When SrBi2S4 [R-3m] is calculated with rVV10, the electron effective mass is 0.26 m0.
When SrCaMgPSb [Cmc21, #36] is calculated with DFT-LDA, the electron effective mass is 0.28 m0.
We ran HSE06 hybrid DFT on Cd2GeSiAs4 [I-4, #82] and found that its electron effective mass is 0.06 m0.
We ran GGA-PBEsol on MgAl2Se3S [Cm, #8] and found that its electron effective mass is 0.24 m0.